DFT results

Calculations on Mn(SO₄)F in P1̄ with r²SCAN+U shifted to the HSE06 gap yield a real part of the refractive index at 589 nm with the electric field 16° off the b axis of 1.79, a refractive index n at 48° from [100] (λ = 589 nm) of 1.88 and a refractive index n for 589 nm light polarised at 27° to the c axis of 2.02.